Computed values

With DFT-HSE06, we obtain for a nitrogen–tin defect pair (N_i–Sn_Hf) in monoclinic hafnium oxide (P2_1/c, #14) (most favourable atomic arrangement for each defect charge) (remark: not checked against measurements) an E(-1/-3) - E_VBM of 3.84 eV, a pressure coefficient of ε(-1/-3) − EV of 9 meV/GPa and a pressure coefficient of EC − ε(-1/-3) of -8 meV/GPa. With DFT-HSE06, we obtain for substitutional fluorine on the carbon site in β-silicon carbide (net spin moment: 1 μB for charge +2, 0 μB for charge +1) an E(+2/+1) - E_VBM of 1.26 eV and an E_CBM - E(+2/+1) of 0.97 eV.